Calculated properties

clean m-HfO₂(1̄11), surface O atom (bonded to 2 Hf, and to Ti of the adsorbate; 0.1 Å above the adsorbate-free surface's top heavy atom) beside the adsorbed product of the step Ti(OiPr)4 → Ti(OiPr)3* + OiPr*, coverage 0.76 per nm²
functional: PBEsol ΔSCF on r2SCAN+rVV10 geometries
remark: its lab check passed, but had no case like this; the product may have lower forms
EB(O 1s) (adsorbate-free surface E_vac = 0, calibrated to one experimental line): 535.38 eV
O 1s chemical shift referenced to the substrate's own O 1s line: -0.27 eV

m-zirconia, La dopant on a Zr site adjacent to a Ti dopant on a Zr site, charge 0, spin 1/2, about C1 symmetry, nucleus: Zr with 7 O at 2.02 to 2.36 Å, 2.18 Å from the atom with the most spin
functional: HSE06
remark: a lower, rearranged state exists; the isotropic part lacks core polarization
anisotropic component (A∥ − A_iso)/2 of the ⁹¹Zr hyperfine tensor: -0.61 MHz

amorphous gallium-zinc oxide (1:2 Ga:Zn), O atom (of a hydroxyl; neighbours Zn at 2.04 Å (which has 4 O), Zn at 2.05 Å (4 O), Zn at 2.12 Å (4 O); H at 0.979 Å; 0.98 Å from the defect) at interstitial H (charge +1; as a hydroxyl; nearest metals Zn at 2.3 Å, Zn at 2.4 Å, Ga at 2.5 Å, Zn at 2.5 Å and Zn at 2.5 Å), 1 eV broadening, energy scale calibrated to ZnO's measured peak
functional: r2SCAN with a full core hole
remark: not checked against measurements; a learned potential made the glass
maximum cross-section σ_max of the 1st of 2 O K-edge absorption peaks: 1.30 Mb
O K-edge XANES peak height (absolute cross section, 2nd of 2 peaks): 1.33 Mb

Ni in Fm-3m, free-standing 0.99 nm diameter [110] nanowire, 18 atoms per repeat
functional: RPBE on rescaled PBEsol geometries
remark: this method missed its lab check on elements' work functions
Φ: 4.52 eV

clean GaN(10-10), reaction NH2N(CH3)2(g) → NH2* + N(CH3)2* (dissociative adsorption; NH2 goes to the N atom and N(CH3)2 to the Ga atom) at two top atoms that face each other across a trough (bare Ga and bare N), 1.32 nm² cell
functional: transition-state theory on ωB97M-V//r2SCAN+rVV10
remark: r2SCAN+rVV10 missed its lab check on barriers
log10 of the gas-surface reaction rate in s⁻¹ per free site at a reactant gas pressure of 1 Torr and 700 °C: -3.0
log10 of the gas-surface reaction rate in s⁻¹ per free site at a reactant gas pressure of 1 Torr and 900 °C: -2.1
log10 of the gas-surface reaction rate in s⁻¹ per free site at a reactant gas pressure of 1 Torr and 1100 °C: -1.5
common logarithm of the rate constant in s⁻¹ for the adsorbed reactant to cross the barrier at 700 °C: -1.1
common logarithm of the rate constant in s⁻¹ for the adsorbed reactant to cross the barrier at 900 °C: 1.7
common logarithm of the rate constant in s⁻¹ for the adsorbed reactant to cross the barrier at 1100 °C: 3.6

N_O substitutional defect near the Al₂O₃/GaN(0001) interface, 2.7 Å into the amorphous Al2O3 from interface 1, the Ga face, (0001), of GaN against Al2O3, at a site bonded to 3 Al
functional: HSE06
remark: one site in one model; the glass itself may hold the carrier; includes a wider rearrangement of the stack; not converged with the cell's size; this method missed its lab check; includes rebonding
configuration coordinate displacement ΔQ for the +1/0 transition: 20.0 amu^½ Å

vitreous As₂Se₃, reaction As-Se + NH3 → As-NH2 + H-Se of one molecule with one As-Se bond, at one 2.41 Å bond picked as typical, with the attacked As bonded to 3 Se, and the leaving Se to 2 As at an angle of 94° to the bond
functional: rev-vdW-DF2 on r2SCAN+rVV10 geometries
remark: not checked against measurements; a learned potential made the glass; other bonds change too
energy of the pre-reaction complex relative to the gas-phase molecule and the bare glass: -0.40 eV

the aqueous cleavage of the Si-O bond of SiF-O at a bridgehead of the cage Si(OSiH2O)3SiH (a cluster model of SiO2) by H3PO4, 3 further explicit waters, etchant at 1 mol/L, associative path
functional: PBE0-D3(BJ)/SMD//B3LYP-D4
remark: this method missed its lab check; the change with temperature is unreliable
log10 of the Eyring rate constant per bond (s⁻¹) at 80 °C and 1 M etchant: 2.0
log10 of the Eyring rate constant per bond (s⁻¹) at 160 °C and 1 M etchant: 2.0